Simulation summary

| Formula | System | Theory | Remark | Result |
|---|---|---|---|---|
| O2 interstitial in amorphous In-Zn oxide with a cation ratio of In:Zn = 1:3 | at a site beside a void where it rests at charge 0 as a triplet O2 molecule, with O bonded to Zn at 2.23 Å, and O bonded to In at 2.48 Å | r2SCAN meta-GGA | a learned potential made the glass; not checked against measurements, and a related check on crystals missed; one site in one model; in a larger cell the conduction band may take its electrons | effective Hubbard correlation energy U of the defect 0.95 eV |
| N vacancy near the interface of SiO2 on Si3N4 | 3.1 Å into the amorphous Si3N4 from interface 1, at a site bonded to 3 Si | HISS | one site in one model; a nearby site is lower; a lower state of another sort isn't counted; the same calculation in HSE06 missed its lab check | U_eff (q = -1) 1.17 eV |
| N on O's site in amorphous In-Ga-Zn oxide (In:Ga:Zn = 2:2:1) | at an O site originally bonded to Ga at 1.93 Å, In at 2.09 Å, Zn at 2.15 Å, In at 2.15 Å | DD-PBE0 | a learned potential made the glass; not checked against measurements, and a related check on crystals missed; a single hole may be bound too weakly; one site in one model | effective Hubbard correlation energy U of the defect 0.10 eV |
| near-interface oxygen vacancy in a-HfO2/a-InGaZn4O7 | 6.6 Å into the amorphous InGaZn4O7 from interface 2, at a site bonded to 1 Ga + 1 In + 2 Zn | r2SCAN meta-GGA | one site in one model; a lower structure may be missing; the same calculation in HSE06 missed its lab check | U_eff (q = +1) -1.11 eV |
| nitrogen incorporated in place of oxygen in an amorphous Ga-Zn-O network (Ga-to-Zn ratio of 1 to 5) | at an O site originally bonded to Zn at 1.88 Å, Zn at 1.90 Å, Ga at 1.98 Å | r2SCAN meta-GGA | a learned potential made the glass; not checked against measurements, and a related check on crystals missed; a single hole may be bound too weakly; one site in one model; includes a lasting rearrangement of the glass | effective Hubbard correlation energy U of the defect -0.02 eV |
| O_i in a-In-Zn-O (In:Zn = 1:5) | at a site where it rests at charge 0 as a peroxide ion, with O bonded to Zn at 1.99 Å, Zn at 2.01 Å, Zn at 2.30 Å, and O bonded to Zn at 1.96 Å, Zn at 2.05 Å | HSE06 hybrid DFT | a learned potential made the glass; not checked against measurements, and a related check on crystals missed; a single hole may be bound too weakly; one site in one model | effective Hubbard correlation energy U of the defect -1.03 eV |
| a Si dangling bond (backed by one Ge, one O and one Si) near the interface of HfO2/SiO2 on Si0.5Ge0.5(001) strained to Si | 0.4 Å into the Si0.5Ge0.5 from interface 4, the lower (001) face of Si0.5Ge0.5 against SiO2 | TASK | one site in one model; the same calculation in HSE06 failed its lab check on Si and SiC | U_eff (q = 0) 0.85 eV |
| an interstitial O2 molecule in amorphous In-Ga-Zn oxide (In:Ga:Zn = 5:1:3) | at a site beside a void where it rests at charge 0 as a triplet O2 molecule, with O bonded to Zn at 2.40 Å, In at 2.62 Å, and O bonded to no metal | HISS | a learned potential made the glass; not checked against measurements, and a related check on crystals missed; one site in one model | effective Hubbard correlation energy U of the defect 0.08 eV |